Computed values

Task: estimate the r²SCAN result for orthorhombic ordered Ta<sub>0.5</sub>Nb<sub>0.5</sub>As<sub>0.5</sub>P<sub>0.5</sub> (Imm2).
Answer: density of states within about 0.2 eV of the Fermi energy 0.152 states/eV per atom and mean Fermi velocity ⟨v<sub>F</sub>⟩ 3.380 10⁵ m/s

Q: What does GGA-PBEsol give for orthorhombic NiPtGeSi (Pmn2<sub>1</sub>)?
A: The density of states within about 0.2 eV of the Fermi energy is 0.285 states/eV per atom.

Q: What does PBE+D3 give for orthorhombic BiCuTeSe (Pmc2<sub>1</sub>) (remark: doubtful)?
A: The density of states within about 0.2 eV of the Fermi energy is 0.118 states/eV per atom.

Q: What does r²SCAN give for a (10-10) slab of rhombohedral TaVC<sub>2</sub> (R-3m) (d<sub>slab</sub> = 5.3 Å)?
A: The density of states within about 0.2 eV of the Fermi energy is 0.369 states/eV per atom.